{"formula": "Ni₄GaGe", "sg": "#26", "xc": "r²SCAN+rVV10", "G [GPa]": 72, "modulus of elasticity in tension [GPa]": 193}
{"formula": "cubic LaN(100)/hexagonal CaP(101̄0) interface", "xc": "r²SCAN+rVV10", "work per unit area to separate the interface into two free surfaces [J/m^2]": 0.958, "shortest interfacial contact distance [Å]": 2.61, "interface dipole [eV]": -0.593}
{"formula": "hexagonal Ta₄AlC₃(0001)/orthorhombic Ca₂Ga₂O₅(110) interface", "xc": "r²SCAN+rVV10", "shortest interfacial contact distance [Å]": 2.09, "interface dipole [eV]": 1.94}
{"formula": "Fm-3m KBr(110) on I-42d CuGaS2(110)", "xc": "r²SCAN+rVV10", "work per unit area to separate the interface into two free surfaces [J/m^2]": 0.334, "shortest interfacial contact distance [Å]": 2.43, "interface dipole [eV]": -1.27}
{"formula": "hexagonal BeO(101̄0) covered by orthorhombic Pb₂OClF(001)", "xc": "r²SCAN+rVV10 with HSE06 band edges", "valence-band edge of Pb₂OClF above that of BeO [eV]": 1.02, "conduction-band edge of Pb₂OClF above that of BeO [eV]": -5.24}
{"formula": "Pnma GeSe(001) on Pn-3m SiC2N4(110)", "xc": "r²SCAN+rVV10", "work per unit area to separate the interface into two free surfaces [J/m^2]": 0.245, "shortest interfacial contact distance [Å]": 1.94, "interface dipole [eV]": 0.0502}
{"formula": "tetragonal NbIr(100)/hexagonal MoTe₂(0001) interface", "xc": "r²SCAN+rVV10", "shortest interfacial contact distance [Å]": 2.55, "interface dipole [eV]": 0.356}
{"formula": "tetragonal Ta₂Ni(110)/cubic GaSb(110) interface", "xc": "r²SCAN+rVV10", "remark": "this method failed a lab check: work of separation", "work per unit area to separate the interface into two free surfaces [J/m^2]": 2.91}
{"formula": "cubic Cu(100)/cubic TmN(100) Schottky contact", "xc": "r²SCAN+rVV10 with HSE06 band edges", "remark": "this method failed a lab check: a barrier's change between two metals on one substrate; 4f levels left out", "Φ_Bn [eV]": -0.148, "Φ_Bp [eV]": 1.08}
{"formula": "rock-salt YBi", "sg": "#225", "case": "(100) surface", "xc": "r²SCAN+rVV10", "surface energy γ [J/m^2]": 0.69}
{"formula": "Al₀.₉₃₇₅In₀.₀₆₂₅P/GaP₀.₃₁₂₅As₀.₆₈₇₅ interface, coherently strained to (001)-oriented Al₀.₅₆₂₅Ga₀.₄₃₇₅P", "xc": "HSE06 + spin-orbit coupling", "conduction-band edge of GaP0.3125As0.6875 above that of Al0.9375In0.0625P [eV]": 0.563, "valence-band edge of Al0.9375In0.0625P above that of GaP0.3125As0.6875 [eV]": -1.03, "theoretical E_g(Al0.9375In0.0625P) [eV]": 2.18, "theoretical E_g(GaP0.3125As0.6875) [eV]": 1.71}
{"formula": "orthorhombic LaInO₃(110) covered by cubic K₂SiF₆(111), coincidence cell 2", "xc": "r²SCAN+rVV10 with HSE06 band edges", "valence-band edge of K₂SiF₆ above that of LaInO₃ [eV]": -4.05, "conduction-band edge of K₂SiF₆ above that of LaInO₃ [eV]": 1.80}
{"formula": "SiO₂(101) (P4₁2₁2)/rhombohedral CaCO₃(101̄4) interface", "xc": "r²SCAN+rVV10", "work per unit area to separate the interface into two free surfaces [J/m^2]": 1.93, "shortest interfacial contact distance [Å]": 1.66, "interface dipole [eV]": -0.526}
{"formula": "bilayer with SnO on top of W₀.₅Mo₀.₅Se₂", "xc": "r²SCAN+rVV10 with HSE06 band edges", "remark": "this method failed a lab check: barrier for holes", "valence-band edge of W0.5Mo0.5Se2 above that of SnO [eV]": 0.731}
{"formula": "cubic Au(100)/tetragonal LaOBr(001) interface", "xc": "r²SCAN+rVV10", "remark": "this method failed a lab check: work of separation", "work per unit area to separate the interface into two free surfaces [J/m^2]": 0.417}
{"formula": "hexagonal MoS₂(0001) covered by rhombohedral Y₆WO₁₂(112̄0)", "xc": "r²SCAN+rVV10 with HSE06 band edges", "valence-band edge of Y₆WO₁₂ above that of MoS₂ [eV]": -0.0334, "conduction-band edge of Y₆WO₁₂ above that of MoS₂ [eV]": 2.94}